Computed values

## BaCu2F8 [C2], (001) surface, ending in F over F
r2SCAN results
mean tensile surface stress (τ_11 + τ_22)/2: 0.4 N/m

## GaInO4Zn [P2/m], defect pair of Mg at the Zn position and W at the In position, ordered alloy
HSE06 results
binding energy of the complex ((Mg_Zn–W_In)⁺² from Mg_Zn⁰ + W_In⁺², positive means attraction): 0.02 eV
binding energy of the complex ((Mg_Zn–W_In)⁺¹ from Mg_Zn⁰ + W_In⁺¹, positive means attraction): 0.01 eV

## Al2Ge2Y [P-3m1], (10-12) face, Ge-terminated, with Al beneath
r2SCAN results
mean tensile surface stress (τ_11 + τ_22)/2: 3.2 N/m

## AlGaSb2 [R3m], Sb on the Ga site
r2SCAN+rVV10 with HSE06 band edges results
remark: further charges may be stable
number of singly occupied orbitals in the +2 charge state: 0.00
number of singly occupied orbitals in the +1 charge state: 1
number of singly occupied orbitals in the 0 charge state: 0.00